silicon, nitrogen interstitial defect, charge 0, spin 1/2, about Cs symmetry, nucleus: Si with 4 Si at 2.37 to 2.46 Å, 3.29 Å from the atom with the most spin | HSE06 hybrid DFT (remark: the isotropic part lacks core polarization) | smallest-magnitude principal value of the ²⁹Si hyperfine tensor: -87.2 MHz | intermediate-magnitude principal value of the ²⁹Si hyperfine tensor: -95.5 MHz | largest-magnitude principal value of the ²⁹Si hyperfine tensor: -102 MHz